Simulation summary

Compound	Space group	System	Theory	Remark	Result
ordered MgSe0.5S0.5	#59	-	SCAN	-	magnetic moment per atom 0.0 μB/atom
Na2BiCu4O8	#139	-	DFT (r2SCAN)	the magnetic order is undecided	largest local moment 0.47 μ_B; saturation magnetic polarisation J_s 0.06 T; spin polarization ratio at the Fermi energy (absolute value) 90 %; energy change from FM to the most stable non-FM ordering -21 meV per magnetic atom
Cr4C3N	#187	-	DFT (r2SCAN)	-	mass per unit volume 6.62 g/cm3; formation energy with respect to competing phases 105 meV/atom; energy of cohesion 5.31 eV/atom; N(E_F) 0.28 per eV per atom
K4MnNb2Te8	#2	-	r2SCAN+rVV10	-	calculated E_g^dir 0.74 eV
AlB2-type scandium diboride	#191	species: O2	DFT (r2SCAN)	-	−ΔE_rxn for O2 uptake 9.48 eV per molecule; gravimetric O2 uptake in the first step 44.1 %
Ag16Cd7GaMoSi7Te8Se24	Cm	-	r2SCAN+rVV10	-	calculated VBM–CBM gap 0.6 eV
Mg10ZnO10(OH)F	#166	-	r2SCAN+rVV10	-	E_form -2.8 eV/atom
Li15CuNb2O15	#12	-	DFT (r2SCAN)	-	mass per unit volume 3.21 g/cm3; energy of cohesion 4.62 eV/atom
YMg5Si	P4/nmm	-	DFT (r2SCAN)	-	modulus of rigidity (G) 32 GPa; Young's modulus of elasticity 79 GPa
ZnInF3	#221	-	hybrid DFT (HSE06)	-	calculated E_g^dir 3.93 eV; calculated E_g^SOC 3.55 eV
Ac4FeAl3O12	Im-3m	-	DFT (r2SCAN)	-	mass per unit volume 8.71 g/cm3; formation energy with respect to competing phases 8 meV/atom; energy of cohesion 6.57 eV/atom
LaBiIn2O6	#31	-	evGW0 from r2SCAN	-	minimum direct band gap (evGW0) 4.47 eV